DFT results

Crystal  Case  Functional  Bader charge of the reacting Ni atom at the transition state [e]  Bader charge of the reacting S atom at the transition state [e]  Bader charge of the reacting F atom at the transition state [e]
bare Ni(111)  etch step SF6(g) → 3 F (each on 1 Ni) + SF3 (near the surface, with no covalent bond to it), where the SF3 is held as a cation (SF6 breaking its S-F bond), 0.83 nm² cell  r2SCAN+rVV10  0.10  3.38  -0.61